DFT results

Formula, System, Method, Remark, Result
substitutional Nb_Hf in a Mo(110)/m-HfO2(010)/Mo(110) stack with 5.6 excess O atoms per nm², "10.5 angstrom from the electrode's outer atomic plane at interface no. 2, inside monoclinic HfO2, bonding partners 7 O, 9.4×10¹³ per square centimetre", r2SCAN, one site in one model; not checked against measurements, formation energy at the electrode's Fermi level (against bcc Nb and hcp Hf) 3.47 eV
"H interstitial in a monoclinic HfO2(010) stack sandwiched between TiN(001) electrodes, with 3.7 more O atoms per nm²", "9.4×10¹³ defects/cm² in monoclinic HfO2, 5.6 Å from the electrode's outermost atomic layer at interface 1", HSE06, one site in one model; includes a wider rearrangement of the stack; only one void was searched; not checked against measurements, formation energy at the electrode's Fermi level (against H2 molecules) 0.93 eV